DFT results

1. LiYPtSn (F4̄3m, no. 216): DFT-LDA formation energy -0.99 eV/atom
2. Ba₂Pt₂Zn (R3̄m, no. 166): HSE (remark: without LO-TO splitting) highest phonon wavenumber at q = 0 (without LO–TO splitting) 178 cm⁻¹
3. Si₃As₄ (Fd3̄m, no. 227): r²SCAN formation energy 0.14 eV/atom
4. SrV₂PdSe₈ (P3̄, no. 147): LC-ωPBE computed Eg^dir 4.953 eV
5. NbAuAl₂ (P4/mmm, no. 123): HSE C13 121.3 GPa, C33 180.2 GPa, C44 56.09 GPa, Poisson's ratio (Hill) 0.359, longitudinal wave speed cL in a polycrystal 4.892 km/s, transverse elastic wave velocity in the polycrystal 2.296 km/s
6. 3R-tungsten(IV) sulfide (R3m, no. 160), uniaxially strained by -1.2% along [11̄00]: r²SCAN+D3(BJ) avg. transverse strain εT 0.259 %
7. LiSnAs (P6₃mc, no. 186): HSE12 computed band-gap energy 0.00 eV
8. BaMnWO₆ (P312, no. 149): WC mh* (harmonic average over directions) 1.709 mₑ, largest on-site spin moment 2.639 μB